PBE+D3(BJ) predicts that Cs2IBr [Pmma] (2 + 2 superlattice) has an orientationally averaged effective hole mass (harmonic average) of 0.975 m_e. DFT-r2SCAN predicts that ordered HfSSe<sub>0.5</sub>Te<sub>0.5</sub> [No. 8] (remark: doubtful: it includes the strain energy of another functional's geometry) has a formation energy per atom of -1.53 eV per atom. DFT-r2SCAN gives ordered Ta<sub>0.5</sub>Nb<sub>0.5</sub>WGeSi<sub>3</sub> [No. 7] (2/2 superlattice) a DOS near E<sub>F</sub> (about ±0.4 eV) of 0.238 states/eV per atom. DFT-HSE06 gives an isolated sheet of cobalt dioxide a largest atomic spin magnetic moment of 1.187 μ_B. HSEsol gives an isolated sheet of zirconium disulfide (180°-twisted bilayer, S-on-S stacking) a conduction band minimum below the vacuum level of 5.28 eV. DFT-PBE gives Si4C2SnGe [Pm] (1 + 1 superlattice) a theoretical density of 3.996 g/cm3, a mean nearest-neighbor separation of 2.059 angstrom, a lattice parameter a of 5.139 angstrom, a b-axis lattice constant of 3.637 angstrom, a unit-cell parameter c of 7.286 angstrom and a conventional unit cell angle β of 90.36 deg. DFT-PBE predicts that CoNiSi<sub>4</sub> [No. 129] (2/2 superlattice) has a volume of 13.0 Å3/atom. DFT-PBEsol predicts that ordered Hf<sub>2</sub>PtAl<sub>0.5</sub>Ga<sub>0.5</sub> [No. 47] (1/1 superlattice) has a formation energy per atom of -0.68 eV per atom. rev-vdW-DF2 gives an isolated sheet of cobalt ditelluride (bilayer, 0° twist, Te atop Te) a lattice parameter a of 3.731 angstrom, a mean nearest-neighbor separation of 2.533 angstrom, an out-of-plane distance between the outermost atoms of 8.733 angstrom and a centre-to-centre interlayer spacing of 6.011 angstrom. DFT-PBE gives Fe<sub>2</sub>CoNiB<sub>4</sub> [No. 6] (2/2 superlattice) an average nearest-neighbor distance around Co (CN = 7) of 2.118 angstrom and an average nearest-neighbor distance around Ni (CN = 7) of 2.156 angstrom. LDA (VWN) predicts that Co<sub>2</sub>Pt<sub>2</sub>CuNi [No. 25] (1/1 superlattice) (remark: doubtful: the average over energy may be far from the value at the Fermi level itself, and can even change the other way) has a DOS near E<sub>F</sub> (about ±0.4 eV) of 1.093 states/eV per atom. DFT-PBE predicts that an isolated sheet of tantalum disulfide has a calculated band gap of 0.00 eV.